Computed values

Compound	Symmetry	Case	Method	Remark	Result
quartz (silicon(IV) oxide)	P3_221	sodium at an interstitial site (Na_{i}), spin magnetic moments of 1 and 0 μB in charge states 0 and -1, respectively, metastable in charge state 0	HISS	one charge is never the lowest (negative U); such values missed their lab check	relaxation energy (charge 0, from the geometry of charge -1) 2.97 eV; Huang Rhys factor (charge 0, from the geometry of charge -1) 130; effective phonon energy (charge 0, along the 0/-1 configuration coordinate) 21 meV; relaxation energy (charge -1, from the geometry of charge 0) 2.53 eV; Huang Rhys factor (charge -1, from the geometry of charge 0) 79; effective phonon energy (charge -1, along the 0/-1 configuration coordinate) 29 meV
fcc copper	-	diffusion of copper-site platinum via copper vacancies, path: the lowest for long-range travel	RPBE	-	migration barrier 1.07 eV
amorphous Ta2O5 with 4.7 OH per nm²	-	reaction [C2H3O2]* + MoO2Cl2 → Cl* + [C2H3O2]MoO2Cl* at a full inhibitor layer of acetic acid (bound by AcOH + OH* → C2H3O2* + H2O; 3.9 per nm²), 1.27 nm² cell, gas at 10 Pa	transition-state theory on optB88-vdW//r2SCAN+rVV10	not checked against measurements; a lower path may exist; from a constrained structure, not a true saddle; in the adsorbed product the ligand only bridges to the surface; one patch of a glass that a learned potential made; the reference layer relaxed to a lower form; the slab has a lower form; the top may be a constrained point on the way into the layer; with estimated vibrations	log10 of the reverse rate constant in s⁻¹ (400 °C) 12.0
amorphous HfO2 with 6.7 OH/nm²	-	reaction OH* + nPrCOOH → C4H7O2* + H2O (nPrCOOH = butanoic acid), 1.19 nm² surface unit cell	HSE06-D3(BJ)//r2SCAN+rVV10	not checked against measurements; one patch of a glass that a learned potential made; other bonds change too	reaction energy (from the separated reactants to the adsorbed products) -1.62 eV; reaction energy (from the separated reactants to the separated products) -0.45 eV; desorption energy of the gaseous product 1.17 eV
one F atom replacing one O atom in a-InGaZnO4 at a reduced density of 5.53 g/cm³	-	where the host O had one 1.87 Å bond to Ga and three bonds to In of 2.11, 2.24 and 2.42 Å	DD-PBE0	a learned potential made the glass; not checked against measurements; one site in one model; includes a lasting rearrangement of the glass	reaction energy of filling the O vacancy (negative if favourable) (from ½F2, charge 0 when empty and +1 when filled, Fermi level at the conduction band minimum) -3.97 eV; reaction energy of filling the O vacancy (negative if favourable) (from ½F2, charge +2 when empty and +1 when filled, Fermi level at the conduction band minimum) -5.05 eV
CH3CH2CH3 adsorbed on Ru(0001)	-	-	rev-vdW-DF2	this method missed its lab check	adsorption energy (negative if bound) -0.40 eV; formation energy (against CH4(g) and H2(g)) 0.93 eV
diamond cubic Si	Fd-3m	interstitial C, charge -1, spin 1/2, about Cs symmetry, nucleus: Si with 4 Si at 2.33 to 2.36 Å, 5.49 Å from the atom with the most spin, mean of 2 alike	HSE06	the isotropic part lacks core polarization	isotropic ²⁹Si hyperfine coupling a -20.6 MHz; axial ²⁹Si hyperfine coupling b (A∥ = a + 2b) -0.82 MHz
amorphous InGaZnO_x (In/Ga/Zn molar ratio 3/1/1)	-	O atom (bonded to 2 Ga and 1 Zn; 2.58 Å from the defect) at an O vacancy holding one H (charge +1; as H on metal; the missing O was bonded to 2 In and 1 Ga; nearest metals Ga at 1.6 Å, In at 2.2 Å, In at 2.6 Å, In at 3.2 Å and In at 3.6 Å)	r²SCAN	not checked against measurements; a learned potential made the glass; without the cell's charged background, about 0.2 eV higher per unit of positive charge; with the core hole its sign may differ	initial-state O 1s binding-energy shift (relative to its element's mean in the defect-free film) 0.60 eV; initial-state O 1s binding-energy shift (relative to the same atom without the defect) -0.15 eV
Mo(110)-(2×1) with 0.5 ML of O in threefold hollow sites	-	surface Mo atom (bonded to O and 10 Mo, and to Mo of the adsorbate; 1.0 Å below the adsorbate-free surface's top heavy atom; one of 2 alike) beside reacted Mo(C6H6)2 (split into C6H6Mo (on Mo and O) and C6H6 (with no bond to the surface)), coverage = 0.89/nm2	r2SCAN+rVV10	other products may be lower	bond length Mo-O 2.05 Å; shortest bond length Mo-Mo 2.61 Å; longest bond length Mo-Mo 3.30 Å; bond length Mo-Mo (to the adsorbate) 2.98 Å
α-aluminum(III) oxide	R-3c	substitutional zirconium impurity at the aluminum site (ZrAl), charge 0, spin 1/2, about C1 symmetry, nucleus: O with 3 Al at 1.82 to 1.94 Å and 1 Zr at 2.09 Å, 2.09 Å from the atom with the most spin	r2SCAN on HSE06 geometries	-	quadrupole coupling eQVzz/h of ¹⁷O -2.67 MHz; net spin on the atom (in its Voronoi cell) 0.063 electrons
gas-phase ion-pair formation e⁻ + AuMe(CNMe) → AuMe⁺ + CNMe⁻ (as loosely held pieces) + e⁻	-	CNMe: methyl isocyanide	CCSD(T)//ωB97X-D3(BJ)	not checked against measurements	thermochemical threshold energy at 0 K 11.42 eV
bare (0001)-oriented cobalt surface	-	P atom (in PH2; bonded to 2 H, and to 3 Co of the surface) of reacted PH3 (split into PH2 (on Co) and H (on Co)), coverage = 1.19/nm2	RPBE ΔSCF on r2SCAN+rVV10 geometries	its lab check passed, but had no case like this; other products may be lower	core-level P 2p3/2 binding energy (from the Fermi level, calibrated to one measured line) 129.51 eV